First-principles data

ZnFrI3(010) surface (Cmc21, no. 36), 22.1-Å-thick slab | mBEEF (remark: doubtful: it includes the strain energy of another functional's geometry) | specific surface energy 0.1 J/m²
Al3Fe4(001) surface (I4/mmm, no. 139), 9.8-Å-thick slab | DFT (r2SCAN) | specific surface energy 1.2 J/m²
AgSr8(001) surface (I4/mmm, no. 139), 6.6-Å-thick slab | PET-OMat-S (machine-learned potential) | specific surface energy 0.3 J/m²
ZnCd2PbSe4(010) surface (Cm, no. 8), 4.2-Å-thick slab | N12 (remark: doubtful: it includes the strain energy of another functional's geometry) | specific surface energy 0.1 J/m²
TiLiRb2Cl6(10-10) surface (P-3m1, no. 164), 6.0-Å-thick slab | HSE12s | specific surface energy 0.1 J/m²
NaCl-type plutonium antimonide(001) surface, 9.2-Å-thick slab | HSEsol (remark: doubtful: it includes the strain energy of another functional's geometry) | specific surface energy 0.0 J/m²
AuRh2La2(110) surface (Cmmm, no. 65), 11.4-Å-thick slab | hybrid DFT (HSE06) (remark: doubtful: it includes the strain energy of another functional's geometry) | specific surface energy 1.1 J/m²
Ti5Se4(110) surface (I4/m, no. 87), 6.8-Å-thick slab | hybrid DFT (HSE06) (remark: doubtful: it includes the strain energy of another functional's geometry) | specific surface energy 0.5 J/m²
Ir3Ti4(001) surface (P-1, no. 2), 11.7-Å-thick slab | DFT (PBEsol) | specific surface energy 2.2 J/m²
GaIn2Te3(110) surface (I4/mmm, no. 139), 12.1-Å-thick slab | TM (remark: doubtful: it includes the strain energy of another functional's geometry) | specific surface energy 0.3 J/m²
Al4YMg(10-10) surface (P-3m1, no. 164), 14.3-Å-thick slab | GAM (remark: doubtful: it includes the strain energy of another functional's geometry) | specific surface energy 1.5 J/m²
CdZn4O5 (I-4), (100) surface, 7.3 Å film | DFT (r2SCAN) | specific surface energy 1.5 J/m²